Calculated properties

Formula, System, Method, Remark, Dissociation energy at 0 K [eV]
dissociation of gaseous BH(CO)⁺ into B(CO) and H⁺, -, ωB97M-V//ωB97X-D3(BJ), not checked against measurements, 8.77
the gas-phase dissociation SiF3(hfac)⁻ → SiF2(hfac)⁻ + F, hfac: hexafluoroacetylacetonato, ωB97M-V//ωB97X-D3(BJ), not checked against measurements, 5.03
gas-phase dissociation SbH2(iPr)⁺ → SbH2 + iPr⁺, -, ωB97M-V//ωB97X-D3(BJ), not checked against measurements, 1.00
gas-phase elimination of atomic chlorine from ZrOCl₂⁺ yielding ZrOCl⁺, -, ωB97M-V//ωB97X-D3(BJ), not checked against measurements, 1.64
W(PF₃)₃⁻(g) → W(PF₃)₂⁻(g) + PF₃(g), -, ωB97M-V//ωB97X-D3(BJ), not checked against measurements, 2.96
gas-phase dissociation GaMe2(NC4H8)⁺ → GaMe(NC4H8)⁺ + CH3, ligand: pyrrolidino, ωB97M-V//ωB97X-D3(BJ), not checked against measurements, 2.09
the gas-phase dissociation GeMe3(SiH3)⁺ → GeMe2(SiH3) + CH3⁺, -, ωB97M-V//ωB97X-D3(BJ), not checked against measurements, 4.51
the gas-phase dissociation AuMe(CNMe)⁺ → Au(CNMe) + CH3⁺, CNMe: methyl isocyanide, ωB97M-V//ωB97X-D3(BJ), not checked against measurements, 5.03